{"formula": "intermetallic WMoIrCu", "sg": "Pmm2", "case": "under uniaxial strain of +2% in the [010] direction", "xc": "r²SCAN", "electronic density of states near the Fermi level (within about 0.2 eV) [states/eV per atom]": 0.644, "mean Fermi speed [10⁵ m/s]": 4.248, "ΔE vs. the undeformed cell [meV per atom]": 7.502, "σ (uniaxial, tension positive) [GPa]": 8.343}
{"formula": "CuAl2-type Mo₂B", "case": "under uniaxial strain of +1% in the [001] direction", "xc": "r²SCAN", "electronic density of states near the Fermi level (within about 0.2 eV) [states/eV per atom]": 0.636, "ΔE vs. the undeformed cell [meV per atom]": 1.375, "σ (uniaxial, tension positive) [GPa]": 3.513}
{"formula": "intermetallic Mg₂Hf₂Sc", "sg": "I4/mmm", "xc": "GGA-PBEsol", "electronic density of states near the Fermi level (within about 0.2 eV) [states/eV per atom]": 0.883, "shear modulus (VRH average) [GPa]": 39.23, "Young's modulus E in the Hill approximation [GPa]": 98.83, "single-crystal elastic constant C11 [GPa]": 122.3, "single-crystal elastic constant C12 [GPa]": 37.03, "single-crystal elastic constant C13 [GPa]": 51.56}
{"formula": "C11b Cr₂Al", "case": "6 GPa", "xc": "GGA-PBEsol", "electronic density of states near the Fermi level (within about 0.2 eV) [states/eV per atom]": 0.842, "mean Fermi speed [10⁵ m/s]": 2.766}
{"formula": "lead tantalum oxide Pb₂TaO₄", "sg": "I4/mmm", "xc": "rSCAN", "electronic density of states near the Fermi level (within about 0.2 eV) [states/eV per atom]": 0.391}
{"formula": "intermetallic Rh₂Ni", "sg": "C2/m", "case": "keeping the Co₂Ni lattice", "xc": "GGA-PBEsol", "electronic density of states near the Fermi level (within about 0.2 eV) [states/eV per atom]": 1.475, "near-EF spin polarization [%]": -1.84, "highest spin moment of any atom [μB]": 0.096}
{"formula": "cubic perovskite BaNbO₃", "case": "6 GPa", "xc": "GGA-PBEsol", "electronic density of states near the Fermi level (within about 0.2 eV) [states/eV per atom]": 0.235}
{"formula": "intermetallic Hg₇In", "sg": "Fm3̄m", "xc": "GGA-PBEsol", "electronic density of states near the Fermi level (within about 0.2 eV) [states/eV per atom]": 0.284, "single-crystal elastic constant C11 [GPa]": 29.18, "single-crystal elastic constant C12 [GPa]": 36.62, "single-crystal elastic constant C44 [GPa]": 7.49}
{"formula": "molybdenum palladium nickel germanide MoPdNi₂Ge₂", "sg": "P4mm", "case": "+1.8% shear, axes [110] and [001]", "xc": "GGA-PBEsol", "electronic density of states near the Fermi level (within about 0.2 eV) [states/eV per atom]": 0.853, "ΔE vs. the undeformed cell [meV per atom]": 0.747, "shear component of the stress tensor [GPa]": 1.038}
{"formula": "Pb2TcO4", "sg": "I4/mmm", "xc": "r2SCAN+rVV10", "electronic density of states near the Fermi level (within about 0.2 eV) [states/eV per atom]": 0.282}
{"formula": "SnSbSe₂", "sg": "P2₁/m", "xc": "LDA", "electronic density of states near the Fermi level (within about 0.2 eV) [states/eV per atom]": 0.194}
{"formula": "Sc4CoCu3", "sg": "P4/mmm", "case": "-3.6% biaxial strain in the (001) plane, other dimensions held", "xc": "GGA-PBEsol", "electronic density of states near the Fermi level (within about 0.2 eV) [states/eV per atom]": 0.720, "near-EF spin polarization [%]": -0.53, "magnetocrystalline anisotropy energy (positive for an easy axis) [meV per atom]": 0.001, "uniaxial magnetocrystalline anisotropy constant Ku (positive for easy axis) [MJ/m³]": 0.009, "orbital magnetic moment of the most magnetic element [μB]": 0.020, "average in-plane stress (tensile positive) [GPa]": -9.507}
{"formula": "CrP2Se6", "sg": "R3", "case": "+3% biaxial strain in the (0001) plane", "xc": "r²SCAN", "electronic density of states near the Fermi level (within about 0.2 eV) [states/eV per atom]": 0.502, "near-EF spin polarization [%]": 90.55, "highest spin moment of any atom [μB]": 2.943}
{"formula": "epsilon-Au₃In", "xc": "r²SCAN", "electronic density of states near the Fermi level (within about 0.2 eV) [states/eV per atom]": 0.297}
{"formula": "intermetallic RhAl₂", "sg": "I4/mmm", "xc": "GGA-PBEsol", "electronic density of states near the Fermi level (within about 0.2 eV) [states/eV per atom]": 0.291, "mean Fermi speed [10⁵ m/s]": 5.997}
{"formula": "intermetallic Ru₈Cu", "sg": "I4/mmm", "xc": "r2SCAN+rVV10", "electronic density of states near the Fermi level (within about 0.2 eV) [states/eV per atom]": 0.847}
{"formula": "intermetallic Mg₆LaSc", "sg": "P4/mmm", "xc": "HSE", "electronic density of states near the Fermi level (within about 0.2 eV) [states/eV per atom]": 0.421}
{"formula": "PbPt₂S₃Se₃", "sg": "Cm", "xc": "HSE", "electronic density of states near the Fermi level (within about 0.2 eV) [states/eV per atom]": 0.050}
{"formula": "SnHg₂STe₂", "sg": "Imm2", "xc": "BLYP", "electronic density of states near the Fermi level (within about 0.2 eV) [states/eV per atom]": 0.295}
{"formula": "TiTaO4", "sg": "I-4m2", "xc": "LDA", "electronic density of states near the Fermi level (within about 0.2 eV) [states/eV per atom]": 0.743, "near-EF spin polarization [%]": 83.07, "highest spin moment of any atom [μB]": 0.545}
{"formula": "intermetallic Ti₃Mg₅", "sg": "Pmmm", "xc": "LDA+SOC", "electronic density of states near the Fermi level (within about 0.2 eV) [states/eV per atom]": 1.128, "highest spin moment of any atom [μB]": 0.002}
{"formula": "HfZrRuCo", "sg": "F-43m", "xc": "GGA-PBEsol", "electronic density of states near the Fermi level (within about 0.2 eV) [states/eV per atom]": 0.639, "mean Fermi speed [10⁵ m/s]": 3.826, "near-EF spin polarization [%]": 25.69, "shear modulus (VRH average) [GPa]": 67.47, "Young's modulus E in the Hill approximation [GPa]": 179.8, "single-crystal elastic constant C11 [GPa]": 273.4}
{"formula": "Nb3B2", "sg": "P4/mbm", "case": "+3% uniaxial strain along [110]", "xc": "OFR2", "electronic density of states near the Fermi level (within about 0.2 eV) [states/eV per atom]": 0.273}
{"formula": "intermetallic Sc₂RuAu", "sg": "Fm3̄m", "case": "keeping the Sc₂RuPd lattice", "xc": "LAK", "electronic density of states near the Fermi level (within about 0.2 eV) [states/eV per atom]": 0.547, "mean Fermi speed [10⁵ m/s]": 5.955}